Computed values

formula & case & theory & remark & preferred charge state for a Fermi level at the Ge valence-band edge [e] & equilibrium defect charge for the Fermi level at E$_{C}$ of Ge [e] \\
\hline
an O vacancy with added H near the interface of GeO2 on Ge(001) & 0.4 Å into the amorphous GeO2 from interface 1 & HISS & one site in one model; shallow levels aren't counted; the passivant doesn't stay bonded at the defect & 1 & -1 \\